DFT results

Q: What does r2SCAN meta-GGA give for aluminum oxide in C2/c, monoclinic?
A: The modulus of elasticity in shear is 116 GPa and the modulus of elasticity in tension is 290 GPa.
As measured, Al2O3 (R-3c) has a shear modulus of 150 GPa (cutting-tool ceramic). As measured, Al2O3 (α, R-3c) has a Young's modulus of 390 GPa (ceramic).

Task: estimate the r2SCAN meta-GGA result for Fe1 Si2 Tb2 in C2/m, monoclinic.
Answer: modulus of elasticity in shear 65 GPa and modulus of elasticity in tension 158 GPa

Q: What does r2SCAN meta-GGA give for B4 Cr5 in P42/mmc, tetragonal?
A: The modulus of elasticity in shear is 216 GPa and the modulus of elasticity in tension is 495 GPa.

Task: estimate the r2SCAN meta-GGA result for Fe3 Ge4 Ru1 Zr4 in P-42m, tetragonal.
Answer: modulus of elasticity in shear 77 GPa and modulus of elasticity in tension 197 GPa

Task: estimate the r²SCAN+U result for GaTi3O8 in P-1.
Answer: modulus of elasticity in shear 53 GPa and modulus of elasticity in tension 143 GPa

Q: What does r2SCAN meta-GGA give for Ga4 Nb1 Zr1 in Cmcm, orthorhombic?
A: The modulus of elasticity in shear is 72 GPa and the modulus of elasticity in tension is 180 GPa.

Q: What does r2SCAN meta-GGA give for Mg4 N6 Ta1 Ti1 in C2, monoclinic?
A: The modulus of elasticity in shear is 133 GPa and the modulus of elasticity in tension is 324 GPa.

Q: What does r2SCAN meta-GGA give for alpha-ThSi2-type LaGe2 in I41/amd?
A: The modulus of elasticity in shear is 18 GPa and the modulus of elasticity in tension is 49 GPa.

Task: estimate the r2SCAN meta-GGA result for Al12 Ba8 Na1 O24 Sb1 in Pm-3m, cubic.
Answer: modulus of elasticity in shear 45 GPa and modulus of elasticity in tension 117 GPa

Task: estimate the r2SCAN meta-GGA result for TiO2 in Pbcn.
Answer: modulus of elasticity in shear 108 GPa and modulus of elasticity in tension 279 GPa
Measurements on TiO2 (rutile, P42/mnm) find a Young's modulus of 277 GPa. Measurements on TiO2 (tetragonal) find a shear modulus of 113 GPa (293 K, polycrystal average from single-crystal data).

Task: estimate the r2SCAN meta-GGA result for Ca1 O7 Te2 in Imma, orthorhombic.
Answer: modulus of elasticity in shear 80 GPa and modulus of elasticity in tension 196 GPa

Q: What does r2SCAN meta-GGA give for KCa3Pb3Cl13 in R3?
A: The modulus of elasticity in shear is 8 GPa and the modulus of elasticity in tension is 21 GPa.

Task: estimate the DFT (PBEsol) result for Al2 Ti1 V1 in I4/mmm, tetragonal.
Answer: modulus of elasticity in shear 64 GPa and modulus of elasticity in tension 167 GPa

Q: What does r2SCAN meta-GGA give for Al17 Mn7 O32 in P-43m, cubic?
A: The modulus of elasticity in shear is 81 GPa and the modulus of elasticity in tension is 214 GPa.

Q: What does r2SCAN meta-GGA give for Mo7MnGe8Si8 in I4mm?
A: The modulus of elasticity in shear is 159 GPa and the modulus of elasticity in tension is 370 GPa.

Task: estimate the r2SCAN meta-GGA result for Cu7 K2 S6 Zn1 in Cmm2, orthorhombic.
Answer: modulus of elasticity in shear 19 GPa and modulus of elasticity in tension 51 GPa

Task: estimate the r2SCAN meta-GGA result for MgSnS2 in Pnma.
Answer: modulus of elasticity in shear 19 GPa and modulus of elasticity in tension 48 GPa

Task: estimate the r2SCAN meta-GGA result for Rh4 Sb1 Sc3 Te3 Zr1 in P-43m, cubic.
Answer: modulus of elasticity in shear 57 GPa and modulus of elasticity in tension 148 GPa

Task: estimate the r²SCAN+rVV10 result for Sr(NO3)2 in Pa-3.
Answer: modulus of elasticity in shear 15 GPa and modulus of elasticity in tension 41 GPa
Measurements on Sr(NO3)2 (Pa-3) find a shear modulus of 13.8 GPa (298 K, Hill average of single-crystal elastic constants) and a Young's modulus of 36 GPa (298 K, Hill average of single-crystal elastic constants).

Task: estimate the r2SCAN meta-GGA result for Mo6 N36 Rb1 Si18 Ta3 in P-6m2, hexagonal.
Answer: modulus of elasticity in shear 45 GPa and modulus of elasticity in tension 113 GPa

Q: What does r2SCAN meta-GGA give for Au1 N4 Sc1 W2 in R-3m, rhombohedral?
A: The modulus of elasticity in shear is 124 GPa and the modulus of elasticity in tension is 323 GPa.

Q: What does r²SCAN+D4 give for Bi1 H2 Li1 O4 in P1, triclinic?
A: The modulus of elasticity in shear is 29 GPa and the modulus of elasticity in tension is 74 GPa.

Q: What does r2SCAN meta-GGA give for Be1 Co1 Ni1 Si1 in P21, monoclinic?
A: The modulus of elasticity in shear is 117 GPa and the modulus of elasticity in tension is 293 GPa.

Q: What does r2SCAN meta-GGA give for Ge2 Pt5 in C2/c, monoclinic?
A: The modulus of elasticity in shear is 55 GPa and the modulus of elasticity in tension is 150 GPa.